crystal	symmetry	case	functional	result
trigonal BaIrPdO6	P312	-	DFT-PBEsol	volume 14.9 Å³ per atom
trigonal CuAsS	P-3m1	-2.4% biaxial strain in the (10-10) plane	DFT (r2SCAN)	density of states within about 0.2 eV of the Fermi level 0.237 states/eV per atom; energy relative to the unstrained cell 7.959 meV/atom; mean in-plane stress, positive in tension -2.896 GPa